Compound, Case, Theory, Remark, C_Q(¹⁷O) [MHz]
InGaZnO4 in the amorphous state, "O atom (bonded to 1 In and 2 Ga; 2.81 Å from the defect) at an O vacancy holding one H (charge -1; as H on metal; the missing O was bonded to 1 In, 1 Ga and 1 Zn; nearest metals In at 1.5 Å, Ga at 1.6 Å, Ga at 2.6 Å, Ga at 3.5 Å and Ga at 3.6 Å)", LAK on r2SCAN geometries, "such values missed their lab check; a learned potential made the glass; the structure isn't a minimum in HSE06; metals trap two of the electrons, and in HSE06 such forms are almost never as stable as charge +1", 3.17